Computed values

At the DFT (PBE) level, TiVMnCo [P4mm] shows a magnetic moment of 0.2 μB per atom.

At the SevenNet-0+D3(BJ) (machine-learned potential) level, CsBaI3 [#221] shows a shear modulus (Hill average) of 7.86 GPa, a Young's modulus (Hill average) of 21.61 GPa, an elastic constant C11 of 53.98 GPa, an elastic constant C12 of 16.11 GPa, an elastic constant C44 of 3.95 GPa and a Poisson's ratio (Hill average) of 0.375.

At the vdW-DF-C09 level, L10 AuAg shows a resistivity times mean free path, ρλ (in the basal plane) of 8.721 10⁻¹⁶ Ω m², a resistivity times mean free path, ρλ (along c) of 9.884 10⁻¹⁶ Ω m², a Poisson's ratio (Hill average) of 0.385, a longitudinal speed of sound in a polycrystal of 3.563 km/s, a transverse speed of sound in a polycrystal of 1.539 km/s and an elastic Debye temperature of 201.1 K.

According to MACE-MPA-0 (machine-learned potential), YScSi2O7 [#5] has a shear modulus (Hill average) of 63.60 GPa, a Young's modulus (Hill average) of 165.9 GPa, a Poisson's ratio (Hill average) of 0.304, a longitudinal speed of sound in a polycrystal of 7.880 km/s, a transverse speed of sound in a polycrystal of 4.181 km/s and an elastic Debye temperature of 598.9 K.